Calculated properties

- LiTaN2 (lithium tantalum nitride) (R-3m, No. 166): HSE06 computed band gap 2.13 eV
- antiperovskite Ca3GeN: HSE06 computed band gap 0.00 eV
- Ag4SnSe5 (silver tin selenide) (I4/m, No. 87): HSE06 computed band gap 0.00 eV
- Zr5CN4 (R-3m): HSE06 computed band gap 0.00 eV
- KNa2CuO2 (potassium sodium copper oxide) (I4mm, No. 107): HSE06 computed band gap 3.28 eV
- BN4S4F3 (P21/c): HSE06 computed band gap 2.45 eV
- kawazulite (Bi2Te2Se): evGW0 computed band gap 0.78 eV [experiment: band gap = 0.3 eV (n-type)]
- Ba3Ti3O6(BO3)2 (P-62m, No. 189): HSE06 computed band gap 3.74 eV
- CaGaGe (calcium gallium germanide) (P63/mmc, No. 194): r2SCAN computed band gap 0.00 eV
- Mn3WO6 (manganese tungsten oxide) (R3, No. 146): HSE06 computed band gap 2.82 eV
- TaCoNi2 intermetallic (Amm2, No. 38): r2SCAN computed band gap 0.00 eV
- Cd3TeS2 (Fdd2, No. 43): HSE06 computed band gap 1.63 eV